Computed values

| formula | symmetry | theory | remark | result |
|---|---|---|---|---|
| Rh<sub>2</sub>Ir<sub>3</sub> | I4/mmm | DFT (r2SCAN) | - | crystallographic density D<sub>x</sub> 18.55 g/cm3; energy relative to competing phases 11 meV atom⁻¹; cohesive energy of the solid 6.47 eV per atom; D(E<sub>F</sub>) 1.09 per eV per atom |
| gallium phosphide (110) [F-43m] grown on thorium dioxide (110) [Fm-3m] | - | r²SCAN+rVV10 | - | interface separation energy 1.46 J/m²; shortest nearest-neighbor distance across the interface 1.94 Å; interface dipole Δ 2.94 eV |
| lanthanum disilicate (011) [P2<sub>1</sub>/c] grown on magnesium selenide (100) [Fm-3m] | - | r²SCAN+rVV10 | - | interface separation energy 0.818 J/m²; shortest nearest-neighbor distance across the interface 2.05 Å; interface dipole Δ -3.20 eV |
| monolayer MoSSe (S side down) on Sn(100) | - | r²SCAN+rVV10 with HSE06 band edges | this method failed a lab check: a barrier's change between two contacts, against spectra | electron barrier height 0.367 eV; hole barrier height 1.58 eV |
| potassium fluoride (100) [Fm-3m] grown on lithium chloride (100) [Fm-3m] | - | r²SCAN+rVV10 | - | interface separation energy 0.358 J/m²; shortest nearest-neighbor distance across the interface 2.69 Å; interface dipole Δ -2.05 eV |
| gadolinium titanate (100) [Fd-3m] grown on tellurium trioxide (01-12) [R-3c] | - | r²SCAN+rVV10 | - | interface separation energy 2.38 J/m²; shortest nearest-neighbor distance across the interface 1.84 Å; interface dipole Δ -2.65 eV |
| tungsten mononitride (0001) [P-6m2] grown on platinum (111) [Fm-3m] | - | r²SCAN+rVV10 | - | interface separation energy 5.61 J/m²; shortest nearest-neighbor distance across the interface 2.69 Å; contact potential V<sub>c</sub> -0.721 eV |
| Cd<sub>2</sub>SeTe (001) covered by magnesium | - | DFT (r2SCAN) | - | interfacial energy σ -0.811 J/m² |